Calculated properties

compound, symmetry, system, method, remark, result
tetragonal yttrium niobate, I4₁/a, "uniaxial ε_[001] = +1.5%, ε⊥ = 0", r²SCAN, -, softest optical mode frequency at q = 0 (negative if unstable) 106.7 cm^-1; mean electronic dielectric constant ε∞ 4.381; directionally averaged long-wavelength refractive index 2.093; linear birefringence (e-ray index minus o-ray index) -0.063
Pd2CuSn2, P-3m1, -, BEEF-vdW, -, softest optical mode frequency at q = 0 (negative if unstable) 73.49 cm^-1
monoclinic Ga₂Al₂As₃Sb, C2, biaxially strained by -3% in the (001) plane, HSE, without LO-TO splitting, highest-frequency Γ mode without LO–TO splitting 378 cm^-1
tetragonal Fe₃Rh₄Ge, P4/mmm, under 8 GPa, HSE, -, net magnetization 1.65 μB/atom